DFT (PBE) run on Ta4WRe5 (R-3m, #166) finished: atomic volume = 16 Å³ per atom